Relaxed structures from a DFT study of Cd on Ga's site at the Ga core of the 90° Shockley partial in GaSb (F-43m)

They can include metastable forms and reference structures, such as a clean host or a free molecule. Learned potentials proposed many of the starting structures, and made any amorphous part.

The defect in the dipole's cell (CdGa287Sb288, charge +1), relaxed in r2SCAN:
576
Lattice="21.2393 -21.3152 0.0118 23.7565 21.3152 -0.032 0 0 17.3492" pbc="T T T"
Sb 22.132 -18.208 0.023
Ga 24.605 -17.304 0.026
Sb 16.977 -14.645 0.015
Sb 24.492 -14.649 0.015
Ga 19.486 -13.756 0.018
Ga 26.953 -13.71 0.009
Sb 11.883 -11.108 0.025
Sb 19.447 -11.096 0.01
Sb 26.922 -11.069 0.001
Ga 21.955 -10.209 0.007
Sb 21.985 -7.549 0.002
Ga 16.986 -6.655 -0.002
Ga 24.491 -6.654 -0.002
Ga 31.92 -6.691 0.012
Ga 9.342 -6.608 0.023
Sb 24.607 -3.994 -0.006
Sb 31.969 -4.043 0.011
Sb 9.287 -3.926 0.029
Ga 4.168 -3.107 0.029
Sb 19.962 -0.465 -0.008
Ga 1.255 0.452 0.046
Sb 22.832 3.1 -0.013
Sb 38.354 3.058 0.008
Sb 8.267 3.151 0.003
Ga 25.361 4.012 -0.01
Ga 40.851 4.012 -0.004
Sb 33.094 6.598 0.024
Sb 18.031 6.653 -0.011
Sb 25.492 6.669 -0.006
Ga 20.52 7.545 -0.012
Ga 35.627 7.512 -0.003
Ga 28.017 7.551 0
Sb 20.565 10.197 -0.004
Sb 28.069 10.218 -0.001
Ga 15.615 11.056 0.02
Ga 23.054 11.1 -0.01
Ga 30.591 11.105 0.015
Sb 23.029 13.758 -0.01
Sb 30.584 13.782 0.002
Ga 18.062 14.576 -0.017
Ga 25.523 14.652 -0.009
Sb 25.426 17.311 -0.013
Ga 20.413 18.181 -0.013
Sb 3.81 -0.45 0.125
Ga 8.776 0.52 0.131
Ga 33.068 3.906 0.068
Sb 15.589 13.69 0.064
Ga 34.471 -3.258 0.187
Sb 34.992 -0.68 0.696
Sb 37.631 -0.657 1.92
Ga 12.035 0.739 1.909
Sb 30.626 -11.076 2.146
Ga 13.175 -6.599 2.116
Sb 13.247 -3.916 2.053
Sb 31.101 -0.495 2.116
Sb 23.707 -0.447 2.136
Ga 18.702 0.43 2.129
Ga 26.262 0.461 2.084
Ga 42.527 0.469 2.144
Sb 19.085 3.08 2.139
Sb 26.621 3.106 2.143
Sb 11.801 3.331 2.103
Ga 21.597 3.986 2.147
Ga 14.308 4.145 2.131
Ga 9.411 7.616 2.106
Sb 18.396 -18.197 2.184
Ga 20.885 -17.297 2.19
Sb 20.757 -14.646 2.181
Sb 28.189 -14.603 2.164
Ga 15.658 -13.806 2.184
Ga 23.247 -13.755 2.18
Sb 15.654 -11.119 2.176
Sb 23.203 -11.101 2.171
Ga 33.128 -10.271 2.156
Ga 10.621 -10.185 2.198
Ga 18.178 -10.22 2.18
Ga 25.69 -10.199 2.172
Sb 33.117 -7.649 2.161
Sb 10.636 -7.488 2.192
Sb 18.215 -7.548 2.181
Sb 25.716 -7.549 2.165
Ga 20.741 -6.664 2.172
Ga 28.208 -6.665 2.158
Sb 5.484 -3.963 2.203
Sb 20.859 -4.001 2.171
Sb 28.302 -4.011 2.156
Ga 38.011 -3.271 2.168
Ga 30.797 -3.151 2.183
Ga 15.851 -3.083 2.159
Ga 23.385 -3.097 2.158
Ga 8 -3.021 2.23
Sb 16.153 -0.449 2.154
Sb 4.607 3.102 2.183
Ga 36.935 3.852 2.169
Ga 29.195 3.965 2.155
Ga 7.03 4.079 2.157
Sb 21.741 6.645 2.155
Sb 29.287 6.639 2.159
Sb 36.885 6.56 2.159
Sb 14.331 6.761 2.172
Ga 31.834 7.495 2.206
Ga 16.836 7.553 2.163
Ga 24.243 7.555 2.159
Sb 16.851 10.188 2.183
Sb 24.301 10.217 2.162
Sb 31.865 10.19 2.182
Ga 19.329 11.083 2.165
Ga 26.808 11.114 2.164
Sb 19.295 13.73 2.167
Sb 26.799 13.779 2.162
Ga 21.77 14.632 2.16
Ga 29.31 14.683 2.171
Sb 21.664 17.285 2.152
Ga 24.134 18.19 2.152
Sb 23.794 20.849 2.165
Ga 35.593 -6.81 2.274
Ga 5.143 0.468 2.256
Sb 34.286 3.008 2.291
Sb 35.566 -4.181 2.375
Sb 7.774 -0.345 2.434
Ga 33.548 0.444 2.608
Sb 12.656 -0.471 4.153
Sb 41.242 -0.468 4.249
Ga 29.865 0.45 4.234
Ga 38.664 0.448 4.203
Sb 16.973 -14.66 4.347
Sb 24.484 -14.656 4.349
Ga 19.485 -13.77 4.347
Ga 26.956 -13.756 4.349
Sb 19.451 -11.111 4.341
Sb 26.907 -11.113 4.338
Ga 14.397 -10.185 4.339
Ga 21.957 -10.22 4.339
Ga 29.385 -10.238 4.322
Sb 21.991 -7.562 4.332
Sb 29.382 -7.608 4.326
Sb 14.418 -7.495 4.32
Ga 31.883 -6.841 4.33
Ga 24.492 -6.657 4.33
Sb 31.884 -4.226 4.326
Sb 24.607 -4.002 4.32
Ga 12.035 -3.087 4.263
Ga 19.612 -3.093 4.334
Ga 27.11 -3.104 4.319
Sb 27.375 -0.451 4.29
Sb 19.887 -0.438 4.344
Ga 22.464 0.45 4.315
Ga 1.277 0.457 4.328
Sb 15.417 3.109 4.29
Sb 22.833 3.097 4.31
Sb 38.323 3.091 4.322
Ga 17.914 3.984 4.319
Ga 25.367 4 4.309
Ga 40.847 3.997 4.312
Ga 10.611 4.197 4.331
Sb 18.025 6.638 4.332
Sb 25.499 6.664 4.319
Sb 10.636 6.805 4.284
Ga 20.516 7.53 4.325
Ga 35.627 7.494 4.339
Ga 13.123 7.625 4.34
Ga 28.025 7.553 4.322
Sb 13.119 10.243 4.339
Sb 20.559 10.182 4.328
Sb 28.081 10.226 4.327
Ga 23.046 11.091 4.331
Ga 30.605 11.127 4.34
Sb 23.019 13.748 4.329
Sb 30.615 13.815 4.336
Ga 18.061 14.597 4.344
Ga 25.51 14.64 4.327
Sb 25.402 17.297 4.322
Ga 20.421 18.197 4.315
Sb 22.136 -18.209 4.355
Ga 24.608 -17.304 4.364
Sb 11.882 -11.122 4.36
Ga 16.964 -6.638 4.353
Ga 9.382 -6.538 4.37
Sb 39.227 -4.071 4.361
Sb 17.053 -3.97 4.361
Sb 9.386 -3.828 4.382
Ga 4.133 -3.118 4.357
Sb 3.798 -0.455 4.355
Ga 15.17 0.445 4.396
Sb 30.426 3.063 4.351
Sb 8.183 3.24 4.364
Sb 33.087 6.586 4.407
Ga 15.624 11.038 4.361
Sb 15.609 13.664 4.404
Ga 34.295 -3.284 4.54
Ga 33.052 3.892 4.466
Ga 8.797 0.683 4.751
Sb 33.803 -0.692 5.065
Ga 11.029 0.68 5.847
Sb 31.148 -0.663 6.254
Sb 37.678 -0.505 6.437
Ga 42.511 0.452 6.423
Sb 11.813 3.171 6.412
Sb 18.367 -18.212 6.517
Ga 20.863 -17.316 6.522
Sb 20.744 -14.662 6.518
Sb 28.18 -14.601 6.536
Ga 15.708 -13.758 6.517
Ga 23.236 -13.771 6.519
Sb 15.68 -11.09 6.502
Sb 23.193 -11.115 6.511
Sb 30.624 -11.071 6.497
Ga 10.621 -10.189 6.529
Ga 18.202 -10.216 6.509
Ga 25.678 -10.216 6.504
Ga 33.117 -10.237 6.521
Sb 18.239 -7.556 6.5
Sb 25.699 -7.568 6.5
Sb 33.112 -7.613 6.528
Sb 10.634 -7.494 6.535
Ga 20.757 -6.663 6.497
Ga 28.189 -6.7 6.496
Ga 13.172 -6.59 6.509
Sb 28.254 -4.059 6.495
Sb 5.428 -4.014 6.522
Sb 20.878 -4.004 6.483
Sb 13.221 -3.899 6.511
Ga 30.743 -3.263 6.472
Ga 37.972 -3.17 6.51
Ga 7.917 -3.061 6.534
Ga 23.401 -3.099 6.488
Ga 15.814 -3.029 6.543
Sb 23.713 -0.449 6.471
Ga 26.229 0.478 6.468
Sb 4.584 3.112 6.531
Sb 19.111 3.086 6.492
Sb 26.597 3.119 6.488
Ga 14.298 4.033 6.475
Ga 21.623 3.985 6.484
Ga 29.153 4.001 6.488
Ga 37.042 3.98 6.53
Sb 21.748 6.646 6.493
Sb 36.952 6.647 6.506
Sb 14.325 6.675 6.482
Sb 29.27 6.664 6.501
Ga 16.817 7.532 6.504
Ga 24.252 7.543 6.491
Ga 31.81 7.534 6.542
Ga 9.407 7.616 6.473
Sb 16.845 10.172 6.528
Sb 24.297 10.203 6.496
Sb 31.856 10.213 6.518
Ga 19.329 11.06 6.498
Ga 26.803 11.089 6.497
Sb 19.306 13.705 6.498
Sb 26.776 13.751 6.496
Ga 21.771 14.642 6.495
Ga 29.281 14.641 6.499
Sb 21.668 17.3 6.49
Ga 24.141 18.203 6.491
Sb 23.825 20.866 6.468
Ga 35.601 -6.797 6.577
Sb 35.574 -4.167 6.646
Sb 7.33 -0.443 6.642
Ga 18.667 0.444 6.556
Ga 4.855 0.452 6.582
Sb 34.519 3.058 6.636
Ga 7.018 4.08 6.556
Sb 16.066 -0.364 6.728
Ga 35.246 0.489 6.944
Sb 11.038 -0.429 8.291
Ga 30.123 0.453 8.533
Ga 11.713 -3.028 8.574
Sb 20.016 -0.469 8.64
Sb 27.533 -0.45 8.573
Sb 41.41 -0.468 8.636
Ga 38.921 0.432 8.557
Ga 22.524 0.456 8.635
Sb 30.46 3.093 8.63
Ga 10.674 4.111 8.592
Sb 10.641 6.734 8.62
Ga 13.128 7.571 8.649
Sb 22.116 -18.213 8.699
Ga 24.585 -17.306 8.702
Sb 16.979 -14.65 8.691
Sb 24.484 -14.651 8.692
Ga 19.49 -13.767 8.691
Ga 26.945 -13.71 8.689
Sb 11.882 -11.111 8.701
Sb 19.454 -11.109 8.68
Sb 26.917 -11.069 8.679
Ga 14.408 -10.214 8.675
Ga 21.958 -10.213 8.679
Ga 29.402 -10.182 8.661
Sb 21.991 -7.553 8.671
Sb 14.452 -7.537 8.651
Sb 29.424 -7.542 8.669
Ga 16.99 -6.667 8.666
Ga 24.494 -6.653 8.669
Ga 31.918 -6.685 8.685
Ga 9.304 -6.638 8.701
Sb 39.219 -4.099 8.655
Sb 9.215 -3.972 8.708
Sb 17.111 -4.006 8.652
Sb 24.612 -3.993 8.661
Sb 31.968 -4.037 8.685
Ga 4.15 -3.111 8.705
Ga 19.66 -3.117 8.659
Ga 27.119 -3.091 8.659
Ga 1.236 0.446 8.724
Sb 8.265 3.111 8.678
Sb 22.844 3.103 8.657
Sb 38.355 3.056 8.683
Sb 15.514 3.241 8.67
Ga 33.066 3.905 8.742
Ga 25.368 4.01 8.661
Ga 40.853 4.007 8.671
Ga 17.994 4.058 8.663
Sb 33.092 6.597 8.698
Sb 18.063 6.69 8.672
Sb 25.492 6.666 8.667
Ga 28.015 7.543 8.674
Ga 35.626 7.51 8.672
Ga 20.548 7.566 8.665
Sb 13.125 10.197 8.655
Sb 20.575 10.211 8.672
Sb 28.06 10.206 8.674
Ga 15.612 11.054 8.696
Ga 23.062 11.107 8.665
Ga 30.578 11.087 8.69
Sb 15.589 13.689 8.739
Sb 23.027 13.762 8.665
Sb 30.556 13.756 8.677
Ga 18.063 14.576 8.658
Ga 25.519 14.651 8.667
Sb 25.414 17.308 8.663
Ga 20.417 18.182 8.662
Sb 3.776 -0.456 8.797
Ga 8.573 0.432 8.793
Ga 34.473 -3.256 8.861
Ga 14.932 0.682 8.974
Sb 34.994 -0.678 9.372
Ga 12.664 0.678 10.027
Sb 37.635 -0.657 10.595
Sb 13.24 -3.871 10.689
Sb 11.881 3.169 10.714
Sb 28.185 -14.617 10.836
Sb 23.202 -11.101 10.848
Sb 30.622 -11.077 10.818
Ga 33.121 -10.263 10.823
Ga 18.184 -10.236 10.847
Ga 25.687 -10.195 10.848
Sb 18.228 -7.569 10.84
Sb 33.114 -7.642 10.832
Sb 25.714 -7.544 10.841
Ga 20.749 -6.671 10.841
Ga 28.205 -6.658 10.835
Ga 13.18 -6.564 10.777
Sb 20.877 -4.008 10.836
Sb 28.299 -4.004 10.832
Ga 38.012 -3.271 10.843
Ga 15.872 -3.06 10.796
Ga 23.399 -3.097 10.828
Sb 31.093 -0.491 10.789
Sb 16.43 -0.443 10.82
Sb 23.734 -0.447 10.799
Ga 18.916 0.446 10.837
Ga 26.278 0.463 10.753
Ga 42.537 0.468 10.832
Sb 19.145 3.101 10.831
Sb 26.624 3.109 10.82
Ga 36.934 3.85 10.844
Ga 21.64 4.001 10.832
Ga 29.197 3.967 10.831
Ga 7.02 4.059 10.805
Ga 14.292 4.159 10.807
Sb 29.289 6.641 10.835
Sb 36.884 6.558 10.834
Sb 21.759 6.656 10.833
Sb 14.353 6.768 10.836
Ga 9.403 7.615 10.773
Ga 16.849 7.569 10.842
Ga 24.257 7.561 10.836
Sb 24.304 10.22 10.838
Ga 19.335 11.091 10.842
Ga 26.809 11.112 10.84
Sb 19.299 13.737 10.843
Sb 26.791 13.774 10.839
Ga 21.773 14.637 10.837
Ga 29.299 14.673 10.849
Sb 21.666 17.289 10.83
Ga 24.136 18.193 10.834
Sb 18.394 -18.2 10.864
Ga 20.882 -17.3 10.87
Sb 20.756 -14.649 10.861
Ga 15.659 -13.811 10.859
Ga 23.245 -13.756 10.858
Sb 15.656 -11.125 10.85
Ga 10.624 -10.177 10.872
Sb 10.642 -7.478 10.86
Ga 35.592 -6.809 10.947
Sb 5.461 -3.977 10.88
Ga 30.795 -3.148 10.857
Ga 7.966 -3.037 10.92
Sb 4.591 3.099 10.856
Ga 31.836 7.498 10.881
Sb 16.858 10.2 10.858
Sb 31.868 10.193 10.856
Sb 23.808 20.853 10.863
Sb 35.566 -4.179 11.05
Ga 5.079 0.458 10.951
Sb 34.283 3.008 10.965
Sb 7.662 -0.374 11.121
Ga 33.543 0.444 11.281
Sb 12.715 -0.387 12.536
Ga 12.09 -2.979 12.911
Sb 41.241 -0.467 12.929
Ga 38.663 0.449 12.879
Ga 29.862 0.451 12.913
Sb 15.436 3.097 12.941
Ga 10.657 4.147 12.888
Sb 10.649 6.769 12.921
Sb 22.138 -18.209 13.039
Ga 24.609 -17.305 13.039
Sb 16.973 -14.66 13.024
Sb 24.485 -14.656 13.028
Ga 19.484 -13.769 13.025
Ga 26.957 -13.757 13.016
Sb 11.884 -11.119 13.033
Sb 19.45 -11.109 13.019
Sb 26.906 -11.113 13.011
Ga 14.397 -10.178 13.006
Ga 21.956 -10.218 13.015
Ga 29.384 -10.236 12.994
Sb 21.99 -7.56 13.01
Sb 29.38 -7.606 13.001
Sb 14.422 -7.486 12.977
Ga 31.881 -6.84 13.004
Ga 16.976 -6.655 12.999
Ga 24.49 -6.654 13.007
Ga 9.397 -6.515 13.037
Sb 31.881 -4.225 13.001
Sb 39.226 -4.07 13.037
Sb 17.082 -3.996 12.984
Sb 24.605 -3.998 13
Sb 9.43 -3.802 13.037
Ga 4.138 -3.118 13.043
Ga 19.639 -3.104 12.999
Ga 27.108 -3.099 12.998
Sb 20.016 -0.457 13.044
Sb 27.371 -0.446 12.973
Ga 15.216 0.413 12.964
Ga 1.291 0.458 13.04
Ga 22.551 0.452 13.004
Sb 22.853 3.104 13.001
Sb 30.425 3.065 13.029
Sb 38.322 3.091 12.998
Sb 8.205 3.232 13.007
Ga 17.919 3.986 12.992
Ga 25.381 4.007 12.993
Ga 40.847 3.997 12.99
Sb 18.035 6.641 13.005
Sb 25.508 6.67 12.999
Ga 20.523 7.534 13
Ga 35.627 7.496 13.014
Ga 13.119 7.641 12.983
Ga 28.032 7.559 13
Sb 20.564 10.186 13.004
Sb 28.087 10.233 13.003
Sb 13.115 10.255 13.001
Ga 15.623 11.042 13.034
Ga 23.05 11.094 13.007
Ga 30.612 11.137 13.015
Sb 23.022 13.751 13.006
Sb 30.628 13.827 13.008
Ga 18.062 14.599 13.02
Ga 25.513 14.643 13.006
Sb 25.406 17.299 13.004
Ga 20.421 18.198 12.994
Sb 3.818 -0.454 13.087
Ga 33.05 3.893 13.141
Sb 33.088 6.589 13.083
Sb 15.609 13.667 13.078
Ga 34.292 -3.284 13.214
Ga 8.787 0.666 13.372
Sb 33.798 -0.692 13.739
Ga 11.117 0.767 14.274
Sb 31.145 -0.665 14.932
Sb 11.829 3.221 15.04
Ga 30.742 -3.266 15.15
Sb 37.671 -0.506 15.11
Ga 42.506 0.454 15.104
Ga 14.312 4.085 15.098
Sb 14.324 6.715 15.125
Ga 9.425 7.601 15.113
Sb 18.369 -18.209 15.195
Ga 20.866 -17.311 15.202
Sb 20.744 -14.657 15.198
Sb 28.192 -14.596 15.202
Ga 15.706 -13.752 15.19
Ga 23.237 -13.767 15.196
Sb 15.677 -11.082 15.174
Sb 23.191 -11.112 15.188
Sb 30.631 -11.082 15.159
Ga 10.626 -10.18 15.202
Ga 18.198 -10.206 15.184
Ga 25.678 -10.215 15.178
Ga 33.119 -10.238 15.192
Sb 25.697 -7.566 15.177
Sb 33.112 -7.614 15.201
Sb 10.648 -7.482 15.2
Sb 18.231 -7.545 15.173
Ga 20.753 -6.663 15.175
Ga 28.188 -6.701 15.172
Ga 13.183 -6.572 15.166
Sb 28.251 -4.059 15.173
Sb 5.461 -3.998 15.199
Sb 20.875 -4.005 15.169
Sb 13.254 -3.882 15.15
Ga 37.969 -3.169 15.185
Ga 7.971 -3.07 15.199
Ga 15.861 -3.075 15.159
Ga 23.399 -3.099 15.17
Sb 23.727 -0.45 15.184
Sb 16.166 -0.445 15.22
Ga 18.719 0.433 15.193
Ga 26.24 0.48 15.165
Sb 4.608 3.116 15.203
Sb 19.096 3.082 15.17
Sb 26.603 3.122 15.173
Ga 21.61 3.986 15.166
Ga 29.156 4.005 15.168
Ga 37.041 3.982 15.204
Ga 7.041 4.087 15.193
Sb 21.747 6.646 15.17
Sb 36.951 6.649 15.18
Sb 29.274 6.668 15.179
Ga 16.821 7.543 15.171
Ga 24.252 7.547 15.168
Ga 31.813 7.54 15.218
Sb 16.848 10.18 15.2
Sb 24.302 10.207 15.172
Sb 31.861 10.221 15.193
Ga 19.332 11.064 15.172
Ga 26.81 11.098 15.173
Sb 19.308 13.708 15.173
Sb 26.791 13.762 15.172
Ga 21.772 14.643 15.172
Ga 29.3 14.655 15.173
Sb 21.669 17.301 15.167
Ga 24.142 18.204 15.171
Sb 23.818 20.865 15.157
Ga 35.601 -6.797 15.252
Sb 35.572 -4.168 15.321
Ga 4.95 0.466 15.295
Sb 34.518 3.06 15.31
Sb 7.475 -0.436 15.372
Ga 35.241 0.489 15.618
Sb 11.527 -0.347 16.905
Ga 38.911 0.433 17.229
Ga 30.127 0.452 17.214
Ga 10.666 4.146 17.218
Ga 14.407 -10.207 17.347
Ga 29.41 -10.194 17.329
Sb 29.428 -7.551 17.341
Sb 14.448 -7.529 17.32
Sb 39.216 -4.1 17.329
Sb 17.093 -3.994 17.337
Ga 19.642 -3.115 17.339
Ga 27.117 -3.094 17.338
Ga 11.826 -3.018 17.273
Sb 27.539 -0.453 17.263
Sb 41.396 -0.47 17.307
Cd 14.599 0.502 17.335
Ga 22.485 0.454 17.33
Sb 30.464 3.092 17.307
Sb 15.388 3.198 17.305
Ga 17.891 4.006 17.326
Sb 10.651 6.763 17.286
Ga 13.143 7.578 17.314
Sb 13.128 10.201 17.33
